At the PW91 level, FeCu (space group P4/mmm) shows a K_0 of 147 GPa.
At the PET-OMat-S (machine-learned potential) level, intermetallic Mn2Fe5Co (space group C2/m, #12) shows a formation enthalpy of 0.05 eV per atom.
At the MACE-MPA-0 (machine-learned potential) level, a neutral vacant Sn site in SnSi2O6 (space group C2, #5) (vs. pure elements, 36 atoms/cell) shows a formation energy E_f of 11.49 eV.
At the PET-MAD-S 1.6 (machine-learned potential) level, Te substituting for P (next to 4 In) in In2AlP3 (space group P3m1) (1 in 12) shows an energy of substitution of 0.42 eV.
According to DFT-LDA, the (1 1 0) 3C-silicon carbide surface (space group F-43m, #216) (slab thickness 9.3 Å, H-passivated) has an electron affinity of 3.31 eV.
At the r²SCAN level, Ir substituting for Pd in Na2PdC2 (space group P-3m1) (1 in 6) shows an a of 4.458 angstrom, a cell length c of 5.225 angstrom, a doped-site bond distance d_avg, averaged over the 2 nearest neighbours of 1.964 angstrom and an atomic volume change ΔΩ/Ω_0 of 0.697 %.
At the AM05 level, platinum palladium germanide (PtPdGe2) (space group Pmc21, #26) (remark: doubtful: it includes the strain energy of another functional's geometry) shows a formation enthalpy of -0.44 eV per atom.
According to SevenNet-0+D3(BJ) (machine-learned potential), W2Mo2S7Se (space group P3m1) has a stiffness matrix element C44 of 11.82 GPa and a Poisson's ratio (Hill) of 0.303.
According to GGA-PBEsol, Bi substituting for Te in MgCd2ZnTe4 (space group I-4) (25% Bi) has an a of 6.273 angstrom, a cell length c of 13.32 angstrom, a doped-site bond distance d_avg, averaged over the 4 nearest neighbours of 2.805 angstrom and an atomic volume change ΔΩ/Ω_0 of 1.323 %.
At the GGA-PBE level, ordered In0.75Ga0.25P (space group P-43m, #215) shows an a of 5.844 angstrom.
At the SevenNet-l3i5 (machine-learned potential) level, the (1 0 0) surface of titania(B) (film 17.6 angstroms in thickness) shows a γ_surf of 0.73 J m⁻². Measurements on TiO2 (rutile, P42/mnm) find a mean surface energy of 2.2 J/m² (anhydrous surface).
According to GGA-PBEsol, a Ca dopant on a Sr site (6-fold site) in Sr2PH (space group P3m1, #156) (1/18 substitution) has an a of 4.384 angstrom, a cell length c of 6.833 angstrom, a doped-site bond distance d_avg, averaged over the 6 nearest neighbours of 2.875 angstrom and an atomic volume change ΔΩ/Ω_0 of -0.822 %.
At the GGA-PBE level, a neutral Ta vacancy (6-fold site) in Ta2NbN3 (space group P-6) (36-atom cell) shows a near-Fermi-level density of states (DOS, window half-width ≈ 0.4 eV) of 0.198 states/eV per atom.
At the DFT-LDA level, the (010) surface of GeCSi6 (space group Cm) (3.7 Å film) shows an electron affinity of 4.44 eV.
According to r²SCAN, a neutral vacant O site (site 2 of 2) in barium peroxide (space group Pnma, #62) (supercell of 24 atoms) has an average outward displacement of the defect's nearest neighbors of -0.293 angstrom and a largest displacement of a host atom of 0.303 angstrom.
According to HSE06@PBE, the (100) surface of HfO2 (space group Pca21) (10.4 Å film) has a theoretical energy band gap of 6.00 eV. Measurements on bulk HfO2 (monoclinic, P21/c) find a band gap of 6.0 eV (approximate).
At the GGA-PBE level, a neutral vacant Sb site (9-fold site) in hafnium gallium antimonide (Hf2GaSb3) (space group P-4m2, #115) (supercell of 24 atoms) shows a near-Fermi-level density of states (DOS, window half-width ≈ 0.4 eV) of 0.442 states/eV per atom.
According to PBE+D3(BJ), K6Si2O7 (space group P21/c) has a theoretical widest DOS gap near the Fermi level E_F of 3.711 eV and a theoretical energy gap between occupied and unoccupied states of 3.711 eV.
According to WC, the (1 0 0) intermetallic Cu2Zn surface (space group I4/mmm, #139) (film 3.9 angstroms in thickness) has a near-Fermi-level density of states (DOS, window half-width ≈ 0.2 eV) of 0.352 states/eV per atom.
At the DFT-LDA level, a neutral vacant Si site (next to 2 Ge and 2 Si) in SnGeSi4 (space group Imm2, #44) (supercell of 30 atoms) shows a theoretical energy gap between occupied and unoccupied states of 0.000 eV.
At the GGA-PBE level, the (1 0 0) α-zirconium monosilicide surface (film 13.9 angstroms in thickness) (remark: doubtful: it includes the strain energy of another functional's geometry) shows a γ_surf of 2.36 J m⁻².
At the GGA-PBEsol level, TaNbC2 (space group R-3m) shows a formation enthalpy of -0.66 eV per atom.
At the GGA-PBEsol level, scandium gallium zinc oxide (ScGaZnO4) (space group R3m, #160) shows a cell volume per atom of 11.2 A^3/atom.
According to r²SCAN, a neutral Sb-on-In antisite defect in CuAu-ordered In0.5Ga0.5Sb (supercell of 32 atoms) has a theoretical energy gap between occupied and unoccupied states of 0.000 eV.
At the GGA-PBE level, a slab cut parallel to the (0001) plane of intermetallic HfSn2 (approximately 13 Å thick) shows a workfunction of 4.00 eV.
According to r²SCAN, KNaH2S2 (space group Pm, #6) has a cell volume per atom of 20.5 A^3/atom.
At the PBE+D3 level, the (11-20) surface of indium gallium aluminum phosphide (InGaAlP3) (space group P3m1, #156) (film 7.9 angstroms in thickness) shows an electron affinity of 4.12 eV.
According to HSEsol, the (1 1 0) CsCl-type potassium iodide surface (film 6.1 angstroms in thickness) has an ionization energy of 5.83 eV. In the lab, KI (Fm-3m) shows an ionisation energy of 7.19 eV (photoelectric threshold).
At the GGA-PBEsol level, the (0 0 1) surface of sodium iridium oxide (Na4IrO4) (space group I4/m, #87) (film 9.4 angstroms in thickness) shows a γ_surf of 0.50 J m⁻².
At the SevenNet-l3i5 (machine-learned potential) level, a Sn dopant on an Al site (site 7 of 7) in intermetallic Al13Os4 (space group P-1, #2) (1/26 substitution) shows an energy of substitution of 1.34 eV.
At the GGA-PBE level, a neutral vacant O site (next to 1 Si) in ordered Sn0.75Si0.25O2 (space group Cmmm, #65) (vs. pure elements, 24 atoms/cell) shows a formation energy E_f of 3.64 eV.
According to SevenNet-0 (machine-learned potential), a Sb dopant on a Cd site (site 3 of 4) in Cd6SSe5 (space group R3, #146) (1/12 substitution) has an energy of substitution of 1.30 eV.